Simulation summary

According to r²SCAN+rVV10, monoclinic CsPbLaO$_{3}$ (space group P2$_{1}$/m) has a nearest neighbours (Pb–O) of 2.22 Å, a nearest neighbours (La–O) of 2.41 Å and a nearest neighbours (Cs–O) of 3.02 Å.
According to DFT-r2SCAN, hexagonal Mn$_{2}$Al$_{5}$ (space group P6$_{3}$/mmc) has a nearest neighbours (Mn–Al) of 2.43 Å.
At the DFT-r2SCAN level, Rh5PdGa6 (space group Immm) shows a nearest neighbours (Rh–Ga) of 2.58 Å and a nearest neighbours (Pd–Ga) of 2.62 Å.
According to DFT-r2SCAN, triclinic CaZnSi$_{3}$O$_{8}$ (space group P$\bar{1}$) has a nearest neighbours (Si–O) of 1.59 Å, a nearest neighbours (Zn–O) of 1.90 Å and a nearest neighbours (Ca–O) of 2.32 Å.
At the DFT-r2SCAN level, rhombohedral K$_{2}$EuNb$_{6}$F$_{18}$ (space group R$\bar{3}$) shows a nearest neighbours (Nb–F) of 2.09 Å, a nearest neighbours (Eu–F) of 2.40 Å and a nearest neighbours (K–F) of 2.81 Å.
At the DFT-r2SCAN level, orthorhombic Fe$_{13}$Ge$_{3}$ (space group Amm2) shows a nearest neighbours (Fe–Fe) of 2.41 Å and a nearest neighbours (Fe–Ge) of 2.43 Å.
According to r²SCAN+rVV10, monoclinic C$_{4}$H$_{8}$Cl$_{4}$N$_{3}$O$_{2}$P$_{3}$ (space group Cc) has a nearest neighbours (C–H) of 1.09 Å, a nearest neighbours (C–O) of 1.46 Å, a nearest neighbours (P–N) of 1.57 Å, a nearest neighbours (P–O) of 1.57 Å and a nearest neighbours (P–Cl) of 2.01 Å.
At the DFT-r2SCAN level, orthorhombic NdMn$_{2}$ (space group Ama2) shows a nearest neighbours (Mn–Mn) of 2.75 Å and a nearest neighbours (Nd–Mn) of 3.23 Å.
According to DFT-r2SCAN, V6Mo3Ru (space group P21/m) has a nearest neighbours (V–Mo) of 2.57 Å, a nearest neighbours (V–V) of 2.58 Å and a nearest neighbours (V–Ru) of 2.59 Å.
According to DFT-r2SCAN, BaLaAg3 (space group Cmcm) has a nearest neighbours (Ag–Ag) of 2.80 Å, a nearest neighbours (La–Ag) of 3.25 Å and a nearest neighbours (Ba–Ag) of 3.48 Å.
At the r²SCAN+rVV10 level, Rb2NaTlBr4 (space group P2/m) shows a nearest neighbours (Na–Br) of 3.08 Å, a nearest neighbours (Tl–Br) of 3.27 Å and a nearest neighbours (Rb–Br) of 3.32 Å.
According to DFT-r2SCAN, TiNb6Mo3 (space group P21/m) has a nearest neighbours (Nb–Mo) of 2.74 Å, a nearest neighbours (Nb–Nb) of 2.80 Å and a nearest neighbours (Ti–Nb) of 2.83 Å.
At the DFT-r2SCAN level, trigonal AgPt$_{2}$Se$_{3}$ (space group P$\bar{3}$m1) shows a nearest neighbours (Pt–Se) of 2.45 Å and a nearest neighbours (Ag–Pt) of 2.82 Å.
At the DFT-r2SCAN level, monoclinic Mn$_{2}$VSe$_{4}$ (space group C2/m) shows a nearest neighbours (V–Se) of 2.54 Å and a nearest neighbours (Mn–Se) of 2.56 Å.
According to DFT-r2SCAN, orthorhombic CsClO$_{2}$ (space group Cmcm) has a nearest neighbours (Cl–O) of 1.57 Å and a nearest neighbours (Cs–O) of 3.13 Å.
According to DFT-r2SCAN, tetragonal Rh$_{2}$TaIn (space group I4/mmm) has a nearest neighbours (Rh–In) of 2.78 Å and a nearest neighbours (Rh–Ta) of 2.78 Å.
According to DFT-r2SCAN, KNa2AlO3 (space group Pnma) has a nearest neighbours (Al–O) of 1.75 Å, a nearest neighbours (Na–O) of 2.31 Å and a nearest neighbours (K–O) of 2.70 Å.
According to DFT-r2SCAN, tetragonal VCuSi$_{2}$ (space group P4/nmm) has a nearest neighbours (Cu–Si) of 2.39 Å, a nearest neighbours (Si–Si) of 2.45 Å and a nearest neighbours (V–Si) of 2.53 Å.
According to DFT-r2SCAN, trigonal YPt$_{2}$In$_{2}$ (space group P$\bar{3}$m1) has a nearest neighbours (Pt–In) of 2.67 Å and a nearest neighbours (Y–Pt) of 2.91 Å.
According to DFT-r2SCAN, orthorhombic Mg$_{6}$Pt$_{5}$Ga (space group Immm) has a nearest neighbours (Mg–Pt) of 2.67 Å and a nearest neighbours (Pt–Ga) of 2.71 Å.
At the DFT-r2SCAN level, MnPd2Zn (space group I4/mmm) shows a nearest neighbours (Mn–Pd) of 2.67 Å and a nearest neighbours (Pd–Zn) of 2.67 Å.
At the DFT-r2SCAN level, KSrPd4 (space group F-43m) shows a nearest neighbours (Pd–Pd) of 2.76 Å, a nearest neighbours (K–Pd) of 3.24 Å and a nearest neighbours (Sr–Pd) of 3.24 Å.
At the DFT-r2SCAN level, cubic Ag$_{2}$O shows a nearest neighbours (Ag–O) of 2.06 Å.
According to r²SCAN+rVV10, monoclinic Tl$_{2}$Cr$_{2}$TaSe$_{6}$ (space group C2/m) has a nearest neighbours (Cr–Se) of 2.56 Å, a nearest neighbours (Ta–Se) of 2.59 Å and a nearest neighbours (Tl–Se) of 3.22 Å.
At the DFT-r2SCAN level, tetragonal Sr$_{2}$MgCu$_{4}$Zn$_{3}$ (space group P$\bar{4}$m2) shows a nearest neighbours (Cu–Zn) of 2.47 Å, a nearest neighbours (Mg–Cu) of 2.63 Å and a nearest neighbours (Sr–Cu) of 3.25 Å.
At the DFT-r2SCAN level, Ca2YNbO6 (space group P21/c) shows a nearest neighbours (Nb–O) of 1.99 Å, a nearest neighbours (Y–O) of 2.23 Å and a nearest neighbours (Ca–O) of 2.32 Å.
According to DFT-r2SCAN, Eu5Si3O12F (space group P-1) has a nearest neighbours (Si–O) of 1.62 Å, a nearest neighbours (Eu–O) of 2.35 Å and a nearest neighbours (Eu–F) of 2.39 Å.
According to DFT-r2SCAN, monoclinic Nb$_{4}$Zn (space group C2/m) has a nearest neighbours (Nb–Nb) of 2.73 Å and a nearest neighbours (Zn–Zn) of 2.73 Å.
According to DFT-r2SCAN, trigonal Cs$_{2}$PbF$_{6}$ (space group P$\bar{3}$m1) has a nearest neighbours (Pb–F) of 2.08 Å and a nearest neighbours (Cs–F) of 3.09 Å.
At the r²SCAN+rVV10 level, orthorhombic La$_{4}$NiBr$_{5}$ (space group Immm) shows a nearest neighbours (La–Ni) of 2.70 Å and a nearest neighbours (La–Br) of 3.05 Å.
According to DFT-r2SCAN, cubic Ca$_{12}$Cu$_{6}$In (space group Im$\bar{3}$) has a nearest neighbours (Cu–Cu) of 2.37 Å, a nearest neighbours (Ca–Cu) of 2.93 Å and a nearest neighbours (Ca–In) of 3.60 Å.
At the r²SCAN+rVV10 level, monoclinic Ba$_{4}$WN$_{4}$I$_{2}$ (space group P2$_{1}$) shows a nearest neighbours (W–N) of 1.85 Å, a nearest neighbours (Ba–N) of 2.64 Å and a nearest neighbours (Ba–I) of 3.33 Å.